Calculated properties

* Cs2C2O4 (space group Pbam): r2SCAN calculated band gap 3.6 eV
* PbTi2Si2O(PO4)6 (space group R-3, no. 148): r2SCAN+U+rVV10 formation energy -2.6 eV per atom
* ZnInAsTe (space group Pmn21), start: HSE06: G0W0@HSE06 (with r2SCAN's spin-orbit coupling added) least direct gap by G0W0 from HSE06 with spin-orbit coupling 1.31 eV, excess of the least direct gap over the band gap by G0W0 from HSE06 with spin-orbit coupling 0.00 eV
* arsenic trioxide (space group Pccn, no. 56), F replacing O (FO): the study of a defect (r2SCAN+rVV10, against HSE06's band edges, with one trapped carrier's self-interaction removed) defect's formation energy in mid-gap, under the growth that favours it 0.61 eV